Simulation summary

Q: What does the RPA on the volume (on r2SCAN's orbitals) give for ZrNbC2 (R-3m)?
A: The RPA equilibrium volume is 11.95 Å³ per atom.

Q: What does DFT (r2SCAN) give for a (001) slab of CaO2 (No. 139)?
A: The ionization energy is 5.63 eV.

Task: estimate the r2SCAN+U+rVV10 result for inverse trirutile Cr2WO6 (No. 136).
Answer: mass density 6.86 g/cm³ and signed distance to the hull of all other phases (positive above) -28 meV per atom
Experimentally, Cr2WO6 (P42/mnm) has a density of 6680 kg/m³.

Task: estimate the r2SCAN+rVV10 result for a (211) slab of chalcopyrite LiInSe2.
Answer: specific surface energy 0.68 J/m2

Task: estimate the DFT (r2SCAN) result for MgP4 (No. 14).
Answer: B0 64 GPa

Q: What does DFT (r2SCAN) give for Ti3ZnN (Pm-3m)?
A: The mass density is 5.43 g/cm³, the signed distance to the hull of all other phases (positive above) is 23 meV per atom, the atomization energy per atom is 5.04 eV per atom and the density of states at the Fermi energy is 0.61 per eV per atom.

Task: estimate the DFT (r2SCAN) result for MnRh3 (Pm-3m).
Answer: mass density 11.01 g/cm³, signed distance to the hull of all other phases (positive above) 6 meV per atom, atomization energy per atom 5.11 eV per atom and density of states at the Fermi energy 1.02 per eV per atom

Q: What does DFT (r2SCAN) give for YNi4As2 (No. 136)?
A: The mass density is 8.10 g/cm³, the signed distance to the hull of all other phases (positive above) is 9 meV per atom, the atomization energy per atom is 4.71 eV per atom and the density of states at the Fermi energy is 0.73 per eV per atom.